Computed values

1. LuFe$_4$P$_2$ [No. 136], double counting: fixed, bands: r2scan, kelvin: 600: r2SCAN+DMFT at 600 K with a fixed double counting, paramagnetic band gap of the paramagnetic state from DMFT 0.0 eV, largest PM-state long-lived site magnetic moment along one axis calculated with DMFT 0.71 μB, largest unscreened (instantaneous) local moment along one axis within DMFT 1.91 μB
2. GdIrO$_3$ [No. 62]: r2SCAN mass density 11.17 g/cm3, formation energy with respect to competing phases 85 meV atom⁻¹, cohesive energy 6.16 eV/atom
3. YGa$_3$O$_6$ [No. 33]: r2SCAN theoretical minimum vertical gap between the valence and conduction bands 3.62 eV
4. SrCuIn$_5$ [No. 15]: r2SCAN theoretical energy band gap 0.00 eV
5. BaSiH$_6$ [No. 166]: r2SCAN bulk modulus K 39 GPa
6. LaMnFeCrN$_4$ [No. 129]: r2SCAN (remark: the magnetic order is undecided) net magnetic moment μ 0.00 μB per atom
7. VOI [No. 59]: r2SCAN+rVV10 formation energy from the elements -1.73 eV/atom
8. Ba$_2$LuO$_3$(O$_2$) [No. 31]: r2SCAN theoretical energy band gap 0.48 eV
9. Co$_3$Ni$_4$ [No. 139], u: 5.0, double counting: fixed, bands: r2scan, kelvin: 600: r2SCAN+DMFT at 600 K with U = 5 eV and a fixed double counting smaller of the magnetic-ion shares of the valence and conduction band edge states in DMFT, taken as 0 when no gap exists or a wide band sets it 0.00 %
10. TcClF$_3$ [No. 35]: r2SCAN+rVV10 mass density 4.01 g/cm3, formation energy with respect to competing phases 23 meV atom⁻¹, cohesive energy 4.15 eV/atom
11. NH$_4$CrCl$_3$ [No. 9]: r2SCAN+rVV10 max. atomic moment 3.37 μB, saturation magnetisation μ_0M_s 0.00 T, min(E$_{non}$-FM) − E$_{FM}$ -52 meV per magnetic atom
12. Ti$_2$V$_3$H [No. 119]: r2SCAN net magnetic moment μ 0.00 μB per atom